Calculated properties

According to G0W0@r2SCAN (with r2SCAN's spin-orbit coupling added), BaPb2S3 [C2/m] has a calculated direct bandgap Eg,dir (G0W0 with SOC) of 1.71 eV and a lowest direct bandgap relative to the fundamental bandgap (one-shot GW with spin-orbit interaction) of 0.04 eV.